First-principles data

crystal	system	functional	r(Mo–O) of the reacting bond in the first reactant [angstrom]	Mayer bond order in reactant 1 of the Mo–O bond involved in the reaction	Hirshfeld charge of Mo in the first reactant [e]	length of the reacting H–N bond in the second reactant [angstrom]	H–N Mayer bond order in the second reactant (reacting bond)
gas-phase protolysis MoO2(acac)2 + HN(CH3)2 → MoO2(N(CH3)2)(acac) + Hacac	Hacac: acetylacetone (enol), acac: acetylacetonate	ωB97X-D3(BJ)	2.00	0.95	0.93	1.01	0.98